Computed values

threefold-coordinated N with a dangling bond (bonded to three Ga) near Si3N4/GaN interfaces on polar GaN faces, 0.8 Å into the GaN from interface 2, the N face, (000-1), of GaN against Si3N4, total charge 0, reaction: N• + H2 → N-H + H; LC-ωPBE (remark: one path at one site in one model; the released atom ends up bonded, not free; the reactants have a lower arrangement; not checked against measurements); formation energy of the initial state from the neutral dangling bond and gas-phase H2: 0.35 eV
a C dangling bond (backed by three Si) near the interface of nitrided SiO2 on the polar faces of 4H-SiC, 0.9 Å into the 4H-SiC from interface 2, the C face, (000-1), of 4H-SiC against nitrided SiO2, total charge 0, reaction: C• + H2 → C-H + H; DFT-r2SCAN (remark: one path at one site in one model; the same calculation in HSE06 missed its lab check); formation energy of the initial state from the neutral dangling bond and gas-phase H2: 0.62 eV; apparent reaction barrier measured from the isolated neutral dangling bond and gaseous H2: 0.76 eV; final-state energy on the reaction path, measured from the unreacted neutral dangling bond and isolated H2: 0.67 eV; reaction energy ΔEr with non-interacting reactants and non-interacting products: 0.39 eV
silicon dangling bond with three oxygen neighbors close to the interface of nitrided SiO2 with Si(001), 5.8 Å into the amorphous SiO2 from interface 1, total charge 0, reaction: Si• + H2 → Si-H + H; RPBE (remark: one path at one site in one model; the same calculation in HSE06 missed its lab check); formation energy of the initial state from the neutral dangling bond and gas-phase H2: 0.90 eV; apparent reaction barrier measured from the isolated neutral dangling bond and gaseous H2: 1.32 eV; final-state energy on the reaction path, measured from the unreacted neutral dangling bond and isolated H2: 1.19 eV; reaction energy ΔEr with non-interacting reactants and non-interacting products: 0.71 eV
SiO2 on Si0.75Ge0.25(110) strained to Si, Si dangling bond (backed by three Si, a centre of the Pb family) near the interface, 0.9 Å into the Si0.75Ge0.25 from interface 1, total charge 0, reaction: Si• + H2 → Si-H + H; RPBE (remark: one path at one site in one model; the released atom ends up bonded, not free; the reactants have a lower arrangement; the same calculation in HSE06 missed its lab check); formation energy of the initial state from the neutral dangling bond and gas-phase H2: 0.52 eV